First-principles data

Neutral interstitial N in tetragonal RhPtNiAl₃ in P4mm, no. 99 (24-site supercell) was studied in GGA-PBEsol, where its density of states within about 0.4 eV of the Fermi level equals 0.353 states/eV per atom.
A neutral Ca vacancy in CaCu2Zn3 in P6/mmm (36-atom cell) was studied in WC, where its density of states within about 0.4 eV of the Fermi level equals 0.425 states/eV per atom.
Neutral antisite Al on the Ni sublattice (site 1 of 3) in trigonal Ru₂CoNi₃Al₆ in P3m1, no. 156 (36-site supercell) was studied in HISS, where its density of states within about 0.4 eV of the Fermi level equals 0.243 states/eV per atom.
Within r²SCAN, cubic indium in P4₁32, no. 213 is found to have a density of states within about 0.4 eV of the Fermi level of 0.406 states/eV per atom.